DFT results

BaSrH3Br in C2/m / DFT-PBEsol / lowest zone-center optical phonon frequency (negative if imaginary) 61.85 cm-1 / average ε$_∞$ 4.576 / n$_{avg}$ (long-wavelength limit, mean over directions) 2.139
NaHg$_2$GaS$_4$ in I$\bar{4}$2m, #121 / DFT-HSE06 / volume per atom 24.6 Å³/atom
Fr2Rb4IBr5 in C2/m / DFT-r2SCAN / highest Γ-point phonon frequency of the simulation cell 104.5 cm-1 / enthalpy of mixing ΔH$_{mix}$ from the P$\bar{3}$m1 end members FrRb$_2$Br$_3$ and FrRb$_2$I$_3$ 3.422 meV atom⁻¹
In$_2$Al$_3$As$_2$Sb$_3$ in R3m, #160 / mBEEF / formation enthalpy -0.31 eV/atom
InAlGe$_2$ in P4/mmm, #123 / DFT-r2SCAN / calculated energy gap 0.00 eV
Zr6PtSb2 in P-62m, +1.2% biaxial strain in the (11-20) plane / DFT-PBEsol / volume per atom 21.6 Å³/atom
moganite (SiO$_2$), (100) plane strained biaxially by +1.5% / DFT-PBEsol / calculated energy gap 5.63 eV [experimental value: unstrained SiO2 (amorphous, fused silica): band gap = 9.0 eV (298 K)]
TiB in Pnma / DFT-r2SCAN / density of states N(E) averaged over approximately E$_F$ ± 0.2 eV 0.458 states/eV per atom
CdI2-type TiTe$_2$ / optB88-vdW / density of states N(E) averaged over approximately E$_F$ ± 0.2 eV 0.496 states/eV per atom / mean carrier speed at the Fermi energy 3.534 10⁵ m/s
CuPt-ordered InAlP2 in R3m, +1% uniaxial strain along [0001] / DFT-PBEsol / strain energy per atom 0.848 meV atom⁻¹ / longitudinal stress in uniaxial tension (+) or compression (−) 1.250 GPa
PdAg7 in Fm-3m, on the lattice of PdZn7 / DFT-PBEsol / EPC constant λ 0.063 / 300 K electron mean free path 89.10 nm
BaSr$_2$La in P4/mmm, #123 / DFT (LDA) (remark: doubtful: it includes the strain energy of another functional's geometry) / formation enthalpy 0.14 eV/atom
CdMoF$_6$ in R$\bar{3}$, #148, using the ZnMoF$_6$ cell parameters / DFT-r2SCAN / avg. NN distance r$_{NN}$ 1.982 Å / avg. NN distance at the Cd site (6 neighbors) 2.203 Å
LiFeBr$_4$ in I$\bar{4}$, #82 / SCAN+rVV10 (remark: doubtful: it relaxed to a cell whose proportions differ from the given one's by over 8%) / volume per atom 29.2 Å³/atom
La$_2$Rh$_2$Ag in P2/m, #10 / PBEsol+DMFT / largest long-lived d-shell local moment in the paramagnetic state 0.038 μ_B / maximum instantaneous local moment of a d shell 1.179 μ_B / quasiparticle mass enhancement 1.057
SrAuIn$_2$Ge in I4mm, #107, uniaxial strain ∥ [110]: +1% / DFT (LDA) / density of states N(E) averaged over approximately E$_F$ ± 0.2 eV 0.252 states/eV per atom / strain energy per atom 0.610 meV atom⁻¹ / longitudinal stress in uniaxial tension (+) or compression (−) 0.792 GPa
Sr2Y in R-3m, on the lattice of Sr2Ca / DFT-r2SCAN / basal-plane resistivity due to electron-phonon scattering at 300 K 186.8 μΩ·cm / phonon resistivity ρ$_{ph}$ parallel to c at T = 300 K 130.2 μΩ·cm / EPC constant λ 0.835 / 300 K electron mean free path 1.700 nm
FeTaF$_6$ in Fm$\bar{3}$m, #225, uniaxial strain ∥ [001]: +1% / DFT-PBEsol (remark: without LO-TO splitting) / highest-frequency Γ mode without LO–TO splitting 577 cm-1
WMoAl2 in Cmmm / DFT (LDA) / density of states N(E) averaged over approximately E$_F$ ± 0.2 eV 0.597 states/eV per atom / mean carrier speed at the Fermi energy 6.709 10⁵ m/s
Li2YSbSe4 in P2/m / DFT (LDA) / hole effective mass (harmonic mean over directions) 0.246 m₀
MoSi in P4/nmm, #129 / DFT-r2SCAN (remark: without LO-TO splitting) / highest-frequency Γ mode without LO–TO splitting 385 cm-1
K2Pb2Se3 in C2/m / BLYP / electron effective mass m* 0.31 m₀
rock-salt ZnS / WC / density of states N(E) averaged over approximately E$_F$ ± 0.2 eV 0.247 states/eV per atom / mean carrier speed at the Fermi energy 3.641 10⁵ m/s
W$_2$Ru in Cmmm, #65 / DFT-HSE06 (remark: without LO-TO splitting) / highest-frequency Γ mode without LO–TO splitting 223 cm-1